| crystal | case | functional | remark | interatomic distance across the newly formed As–O bond in the relaxed product [Å] |
|---|---|---|---|---|
| methylated amorphous SiO2 (a model of SiOCH), with 2.8 Si-CH3 and 1.4 OH per nm² | reaction O-H* + AsH3 → O-AsH2* + H2, 1.45 nm² cell | r2SCAN+rVV10 | one patch of a glass that a learned potential made; the slab may have a lower form | 1.80 |